lanthana (Pbcn) by DFT-r2SCAN -> static dielectric constant 26; vs observed: La2O3 (phase not stated): static permittivity 30 (gate dielectric material)
ordered In0.6Al0.4P (I-4m2), -2% equibiaxial strain in (001) by DFT-r2SCAN -> static dielectric constant 11
GaAl4As2Sb3 (I-4m2) by DFT-PBEsol (remark: doubtful) -> static dielectric constant 15
RbMgH2F (P4/mmm), [110] axis strained by +2.25%, remaining dimensions unchanged by PBEsol+D4 -> static dielectric constant 9
Ba2Al2O5 (C2/m) by DFT-r2SCAN -> static dielectric constant 17
zinc-blende ZnS, under +4.5% shear between [110] and [001] by BLYP+D3(BJ) -> static dielectric constant 9; vs observed: unstrained ZnS (zincblende, F-43m): static permittivity 8.5
half-Heusler TaIrGe, -2% equibiaxial strain in (110) by DFT-PBEsol -> static dielectric constant 25
NaScGeBr3Cl3 (P1) by DFT-r2SCAN -> static dielectric constant 14
Cu2ZnSiS4 (Pc), +1.5% biaxial strain in the (001) plane, other dimensions held by DFT-r2SCAN -> static dielectric constant 9
10H-SiC (P3m1), +1% uniaxial strain along [0001] by DFT-PBEsol -> static dielectric constant 11; vs observed: unstrained SiC (6H, P63mc): static permittivity 9.7 (298 K)
KSr2O6I (R-3), +1.5% (11-20) biaxial strain, out-of-plane dimension fixed by DFT-r2SCAN -> static dielectric constant 10
Zn4SnSiO8 (F-43m) by DFT-PBEsol -> static dielectric constant 15
FrCuS (Cmcm) by DFT-r2SCAN -> static dielectric constant 7
BiTeF (P6_3mc), +2% (0001) biaxial strain, out-of-plane dimension fixed by DFT-PBEsol -> static dielectric constant 41
Cs2AgNbSe4 (Fddd) by DFT-PBEsol -> static dielectric constant 8
vacancy-ordered double perovskite Rb2SnCl6 (Fm-3m), -1% uniaxial strain along [001] by r²SCAN+D3(BJ) -> static dielectric constant 6
Na2CdCl4 (Cmmm) by DFT-PBEsol -> static dielectric constant 6
Sr6STeSe4 (C2/m), cell parameters taken from Ba6STeSe4 by DFT-r2SCAN -> static dielectric constant 21
Ba4Tl3InAs4 (Cm) by DFT-r2SCAN -> static dielectric constant 17
KScTe2 (R-3m) by DFT-r2SCAN -> static dielectric constant 14
NaLiAg2HfS4 (P-42m), +2% equibiaxial strain in (001) by DFT-r2SCAN -> static dielectric constant 7
Mg2Cd2STe3 (Cm), -3.6% biaxial strain in the (001) plane, other dimensions held by DFT-r2SCAN -> static dielectric constant 8
ordered Sc0.5Ga0.5N (P1) by DFT-r2SCAN -> static dielectric constant 12
Ba2SrO3 (P-3m1) by DFT-PBEsol -> static dielectric constant 47
Mg2PN3 (Cmc21), +0.5% uniaxial strain along [001] by DFT-PBEsol -> static dielectric constant 10
MgInAlTe4 (I-4), uniaxially strained by -2% along [100] by DFT-PBEsol -> static dielectric constant 11
CaRhO6I (P312) by AM05 -> static dielectric constant 11
Na2LiTlI4 (Cmmm), +1% biaxial strain in the (010) plane, other dimensions held by DFT-r2SCAN -> static dielectric constant 16
BaMgZrSe4 (P4/nbm), +2.4% biaxial strain in the (001) plane by DFT-r2SCAN -> static dielectric constant 8
orthorhombic beryllium silicon nitride (Pna2_1), -0.8% equibiaxial strain in (001) by DFT-r2SCAN -> static dielectric constant 8
Ba2Ag5LaSe5S (Cm) by DFT-r2SCAN -> static dielectric constant 14
Rb2SrCdAs2 (P-4m2) by DFT-PBEsol (remark: doubtful) -> static dielectric constant 16